DFT results

- Cu2HgSnSe2S2 [C2], holes: r2SCAN + spin-orbit coupling (remark: The undoped crystal's own electrons and holes change the coefficient by 10 μV/K or more up to 10¹⁹ per cm³ at 300 K, up to 10²⁰ at 600 K and up to 10²⁰ at 900 K, and the second set's often at heavier doping and lower temperature too. Those values, of which some even have their sign reversed, hang on the gap, and on giving electrons and holes the same relaxation time. r2SCAN can close a real gap. HSE06 gives these bands a gap of 0.49 eV) Seebeck coefficient at 600 K and a carrier concentration of 1e+18 cm⁻³ -35 μV K⁻¹, Seebeck coefficient at 600 K and a carrier concentration of 1e+19 cm⁻³ 11 μV K⁻¹, Seebeck coefficient at 600 K and a carrier concentration of 1e+20 cm⁻³ 216 μV K⁻¹, Seebeck coefficient at 600 K and a carrier concentration of 1e+21 cm⁻³ 119 μV K⁻¹
- zirconium titanium nickel antimonide (Zr$_2$TiNi$_4$Sb$_4$) [I$\bar{4}$2m], conduction electrons: HSE06 + spin-orbit coupling Seebeck coefficient at 600 K and a carrier concentration of 1e+18 cm⁻³ -594 μV K⁻¹, Seebeck coefficient at 600 K and a carrier concentration of 1e+19 cm⁻³ -432 μV K⁻¹, Seebeck coefficient at 600 K and a carrier concentration of 1e+20 cm⁻³ -243 μV K⁻¹, Seebeck coefficient at 600 K and a carrier concentration of 1e+21 cm⁻³ -98 μV K⁻¹
- GaO [P41212], holes: HSE06 + spin-orbit coupling (remark: The holes are so heavy that they may hop rather than move in bands, which the calculation assumes) Seebeck coefficient at 600 K and a carrier concentration of 1e+18 cm⁻³ 858 μV K⁻¹, Seebeck coefficient at 600 K and a carrier concentration of 1e+19 cm⁻³ 660 μV K⁻¹, Seebeck coefficient at 600 K and a carrier concentration of 1e+20 cm⁻³ 461 μV K⁻¹, Seebeck coefficient at 600 K and a carrier concentration of 1e+21 cm⁻³ 259 μV K⁻¹
- Ba2InO3F [P4/nmm], electrons: HSE06 + spin-orbit coupling Seebeck coefficient at 600 K and a carrier concentration of 1e+18 cm⁻³ -468 μV K⁻¹, Seebeck coefficient at 600 K and a carrier concentration of 1e+19 cm⁻³ -273 μV K⁻¹, Seebeck coefficient at 600 K and a carrier concentration of 1e+20 cm⁻³ -111 μV K⁻¹
- sillenite Bi$_{12}$TiO$_{20}$, hole-type charge carriers: r2SCAN + spin-orbit coupling Seebeck coefficient at 600 K and a carrier concentration of 1e+18 cm⁻³ 720 μV K⁻¹, Seebeck coefficient at 600 K and a carrier concentration of 1e+19 cm⁻³ 521 μV K⁻¹, Seebeck coefficient at 600 K and a carrier concentration of 1e+20 cm⁻³ 325 μV K⁻¹, Seebeck coefficient at 600 K and a carrier concentration of 1e+21 cm⁻³ 147 μV K⁻¹
- Ca3P6O6N8 [P-3], holes: r2SCAN + spin-orbit coupling Seebeck coefficient at 600 K and a carrier concentration of 1e+18 cm⁻³ 679 μV K⁻¹, Seebeck coefficient at 600 K and a carrier concentration of 1e+19 cm⁻³ 481 μV K⁻¹, Seebeck coefficient at 600 K and a carrier concentration of 1e+20 cm⁻³ 283 μV K⁻¹, Seebeck coefficient at 600 K and a carrier concentration of 1e+21 cm⁻³ 95 μV K⁻¹
- CsGa$_7$ intermetallic [R$\bar{3}$m], conduction electrons: HSE06 + spin-orbit coupling Seebeck coefficient at 600 K and a carrier concentration of 1e+18 cm⁻³ -44 μV K⁻¹, Seebeck coefficient at 600 K and a carrier concentration of 1e+19 cm⁻³ -44 μV K⁻¹, Seebeck coefficient at 600 K and a carrier concentration of 1e+20 cm⁻³ -43 μV K⁻¹, Seebeck coefficient at 600 K and a carrier concentration of 1e+21 cm⁻³ -26 μV K⁻¹
- 2H-copper gallium oxide [P6$_3$/mmc], conduction electrons: HSE06 + spin-orbit coupling Seebeck coefficient at 600 K and a carrier concentration of 1e+18 cm⁻³ -485 μV K⁻¹, Seebeck coefficient at 600 K and a carrier concentration of 1e+19 cm⁻³ -290 μV K⁻¹, Seebeck coefficient at 600 K and a carrier concentration of 1e+20 cm⁻³ -121 μV K⁻¹